DFT results

Compound & Symmetry & Case & Functional & Remark & Seebeck coefficient at 900 K (doping 1e+18 per cm³) [μV/K] & Seebeck coefficient at 900 K (doping 1e+19 per cm³) [μV/K] & Seebeck coefficient at 900 K (doping 1e+20 per cm³) [μV/K] \\
\hline
Ag2GaBO4 & I-4 & electrons & r²SCAN + spin-orbit coupling & The undoped crystal's own electrons and holes change the coefficient by 10 μV/K or more up to 10¹⁸ per cm³ at 900 K, and the second set's often at heavier doping and lower temperature too. Those values hang on the gap, and on giving electrons and holes the same relaxation time. r2SCAN usually makes a gap too narrow. HSE06 gives these bands a gap of 2.03 eV & -412 & -296 & -126 \\